r2SCAN meta-GGA run on Rh3RuV4 [Pmc2_1] finished: V-3d N(EF) per eV per V atom = 0.80, Ru-4d N(EF) per eV per Ru atom = 0.25, Rh-4d N(EF) per eV per Rh atom = 0.24
r2SCAN meta-GGA run on In2CuPd8 [C2/m] finished: Pd-4d N(EF) per eV per Pd atom = 0.36, Cu-3d N(EF) per eV per Cu atom = 0.14, In-5s N(EF) per eV per In atom = 0.059, In-5p N(EF) per eV per In atom = 0.30
r2SCAN meta-GGA run on Pt3Ta [Pmmn] finished: Ta-5d N(EF) per eV per Ta atom = 0.61, Pt-5d N(EF) per eV per Pt atom = 0.32
r2SCAN meta-GGA run on GaAgCa2 [Amm2] finished: Ca-3d N(EF) per eV per Ca atom = 0.64, Ag-4d N(EF) per eV per Ag atom = 0.055, Ga-4s N(EF) per eV per Ga atom = 0.026, Ga-4p N(EF) per eV per Ga atom = 1.20
r2SCAN meta-GGA run on Ag2IrSc3 [Cmmm] finished: Sc-3d N(EF) per eV per Sc atom = 0.66, Ir-5d N(EF) per eV per Ir atom = 0.27, Ag-4d N(EF) per eV per Ag atom = 0.071
r2SCAN meta-GGA run on CaSi [Cmcm] finished: Ca-3d N(EF) per eV per Ca atom = 0.45, Si-3p N(EF) per eV per Si atom = 0.25
r2SCAN meta-GGA run on Ga2RhCa [Pnma] finished: Ca-3d N(EF) per eV per Ca atom = 0.21, Rh-4d N(EF) per eV per Rh atom = 0.37, Ga-4s N(EF) per eV per Ga atom = 0.021, Ga-4p N(EF) per eV per Ga atom = 0.27
r2SCAN+rVV10 run on Th6PSe3S2 [C2/m] finished: Th-6d N(EF) per eV per Th atom = 0.64, Th-5f N(EF) per eV per Th atom = 0.42, P-3p N(EF) per eV per P atom = 0.057, Se-4p N(EF) per eV per Se atom = 0.037, S-3p N(EF) per eV per S atom = 0.040
r2SCAN meta-GGA run on RhAgAsO6 [P-31c] finished: Ag-4d N(EF) per eV per Ag atom = 0.85, Rh-4d N(EF) per eV per Rh atom = 1.14, As-4s N(EF) per eV per As atom = 0.021, As-4p N(EF) per eV per As atom = 0.037, O-2p N(EF) per eV per O atom = 0.36
r2SCAN meta-GGA run on Ca3Cu4Ge4 [Immm] finished: Ca-3d N(EF) per eV per Ca atom = 0.31, Cu-3d N(EF) per eV per Cu atom = 0.14, Ge-4s N(EF) per eV per Ge atom = 0.025, Ge-4p N(EF) per eV per Ge atom = 0.53
r2SCAN meta-GGA run on Cu4Zr2YSi4 [Immm] finished: Y-4d N(EF) per eV per Y atom = 0.73, Zr-4d N(EF) per eV per Zr atom = 1.08, Cu-3d N(EF) per eV per Cu atom = 0.10, Si-3p N(EF) per eV per Si atom = 0.17
r2SCAN meta-GGA run on PtLa2NaO6 [P2_1/c] finished: La-5d N(EF) per eV per La atom = 0.066, La-4f N(EF) per eV per La atom = 0.020, Pt-5d N(EF) per eV per Pt atom = 1.14, O-2p N(EF) per eV per O atom = 0.29
r2SCAN meta-GGA run on Ti5WZn4 [P4/mmm] finished: Ti-3d N(EF) per eV per Ti atom = 0.74, W-5d N(EF) per eV per W atom = 0.54, Zn-3d N(EF) per eV per Zn atom = 0.010
r2SCAN meta-GGA run on Cu3In2Cr4Se12 [C2/m] finished: Cu-3d N(EF) per eV per Cu atom = 0.63, In-5s N(EF) per eV per In atom = 0.006, In-5p N(EF) per eV per In atom = 0.055, Cr-3d N(EF) per eV per Cr atom = 0.25, Se-4p N(EF) per eV per Se atom = 0.63
r2SCAN meta-GGA run on GaIrFeMn [F-43m] finished: Mn-3d N(EF) per eV per Mn atom = 0.32, Fe-3d N(EF) per eV per Fe atom = 0.71, Ir-5d N(EF) per eV per Ir atom = 0.39, Ga-4s N(EF) per eV per Ga atom = 0.032, Ga-4p N(EF) per eV per Ga atom = 0.23
r2SCAN meta-GGA run on Sc4HfZr3 [Pmn21] finished: Sc-3d N(EF) per eV per Sc atom = 1.04, Hf-5d N(EF) per eV per Hf atom = 1.06, Zr-4d N(EF) per eV per Zr atom = 1.08